Calculated properties

| Formula | Space group | Functional | Result |
|---|---|---|---|
| K2Co(NO2)2Cl2 | P-1 | r²SCAN+U | electron effective mass 20.00 m_e |
| Ca2ZrSe4 | Pbam | r²SCAN+rVV10 | electrons per atom (filled shells, Zr 4d) 2.5; electrons per atom (filled shells, Se 4p) 5.0; band centre from the valence band top (filled shells, Se 4p) -2.18 eV |